First-principles data

Crystal; Symmetry; System; Theory; Remark; Result
MgZn₂Te₃; Cc; Se_Te defect (site 3 of 3), 1/18 substitution; PBEsol+D3(BJ); doubtful: it includes the strain energy of another functional's geometry; substitution energy E_sub -0.64 eV
HfPt2Cu; I4/mmm; -; r²SCAN+SOC; doubtful: it includes the strain energy of another functional's geometry; heat of formation -0.91 eV/atom